Calculated properties

When (CH₃)₂NNH₂ on acac-precovered Rh(111) (1.9 acac/nm²) (1.57 nm² cell, acac: acetylacetonate) is calculated with rev-vdW-DF2 (remark: this method missed its lab check on clean surfaces), the adsorption energy (negative if bound) is -1.78 eV.
When the reaction NH3(g) → NH2* + H* (dissociative adsorption; NH2 goes to the Sc atom and H to the N atom) at two bonded surface atoms (bare Sc and bare N) on clean (101̄0) surface of GaN (cell cross-section 1.32 nm² parallel to the surface) is calculated with transition-state theory on HSE06-D3(BJ)//r2SCAN+rVV10 (remark: r2SCAN+rVV10 missed its lab check on barriers), the log10 of the rate constant of crossing the barrier in s⁻¹ (from the adsorbed state, 700 °C) is 10.0, the log10 of the rate constant of crossing the barrier in s⁻¹ (from the adsorbed state, 900 °C) is 10.5 and the log10 of the rate constant of crossing the barrier in s⁻¹ (from the adsorbed state, 1100 °C) is 10.9.
We ran DFT (r2SCAN) on a V(P)-Se(P) pair in 3C-gallium phosphide (in the most stable geometry along its diffusion pathway) (remark: a rival form or path lies close; not checked against measurements) and found that its relaxation volume (charge -2, Fermi level at the valence band top) is -1.1 Å³ and its relaxation volume (charge -2, Fermi level at the conduction band bottom) is 5.0 Å³.
When the Hg(Ge) defect in argutite (germania) (charge +1, spin 1/2, about D2h symmetry, nucleus: O with 2 Ge at 1.87 to 1.94 Å and 1 Hg at 2.00 Å, 2.0 Å from the atom with the most spin, mean of 4 alike) is calculated with r2SCAN on HSE06 geometries (remark: in a test radical the isotropic part was over 25% off the all-electron value), the isotropic ¹⁷O hyperfine coupling a is -16.2 MHz and the axial ¹⁷O hyperfine coupling b (A∥ = a + 2b) is -8.74 MHz.